β-Si3N4(10-10) with 4.5 NH2 and 4.5 NH per nm², after adsorbing 1.5 HF per nm², 1.32 nm² cell
functional: r²SCAN+rVV10
remark: from a provisional projection
mean H-N ICOHP (added H bonded to 1 N): -9.07 eV
mean H-N bond order ICOBI (added H bonded to 1 N): 0.87

H/NbN(100) with 20.6 H atoms nm⁻² adsorbed on the originally clean surface, 0.78 nm² surface cell
functional: r²SCAN+rVV10
remark: a rebuilt layer, which a real surface needn't reach; from a provisional projection
mean H-N ICOHP (added H bonded to 1 N): -8.84 eV
mean H-N bond order ICOBI (added H bonded to 1 N): 0.85